Computed values

ScAl3N4 in Pm-3m, +2% uniaxial strain along [110] by PET-MAD-S 1.6 (machine-learned potential) → cell volume per atom 9.3 Å³ per atom
ordered Ba0.5Sr0.5TiO3 in Fm-3m, No. 225, biaxially strained by +1.5% in the (111) plane by rigid-ion Morse (force field) → strain energy 6.366 meV per atom, average in-plane normal stress (+ tensile, − compressive) 5.311 GPa
TaWRh3Co3 in P-4m2, No. 115 by DFT-PBE → E_f -0.28 eV/atom
Pd3AlPb2Br2 in Imm2 by r2SCAN+rVV10 (remark: doubtful: it includes the strain energy of another functional's geometry) → E_f -0.39 eV/atom
Ba2AlNbO6 in P4/mmm, No. 123 by GW (G₀W₀@PBE) → calculated lowest direct bandgap 2.319 eV
LiAsCr4O8 in I-4m2 by DFT-PBEsol → cell volume per atom 10.4 Å³ per atom
CoNi3 in P63/mmc by MEAM (force field) → E − E(R-3m) 16.77 meV per atom
ordered Sn0.5Ge0.5O2 in P321, No. 150, under an applied pressure of 2 GPa by PBE0@PBE → calculated energy band gap 4.66 eV